Calculated properties

Within r2SCAN+rVV10 with HSE06 band edges, LuVO4(100) [I4_1/amd] with an InSe(0001) [R3m] overlayer is found to have a valence offset (film less substrate) of 3.05 eV and a conduction offset (film less substrate) of -0.247 eV.
Within r2SCAN+rVV10 with HSE06 band edges, Pnnm CaCl2(010) on R-3m B6P(10-11), fit 2 is found to have a valence offset (film less substrate) of -2.71 eV and a conduction offset (film less substrate) of 1.13 eV.